- TaSe₂ in P6̄m2, No. 187, germanium atom occupying a selenium lattice site (site 1 of 4), 1 out of 24: HSE06+D3(BJ) mean density of states in a window of roughly ±0.4 eV centred on E_F 0.524 states/eV per atom
- Ta₂Mn₃Ni in R3̄m, No. 166: HSE06 mean density of states in a window of roughly ±0.4 eV centred on E_F 0.549 states/eV per atom
- ZrTaC₂ in C2/m, No. 12: r²SCAN mean density of states in a window of roughly ±0.4 eV centred on E_F 0.253 states/eV per atom
- Ag₃ZnAl₆ in P3̄m1, No. 164, neutral silver on the zinc site, 40 atoms per supercell: HSE06 mean density of states in a window of roughly ±0.4 eV centred on E_F 0.271 states/eV per atom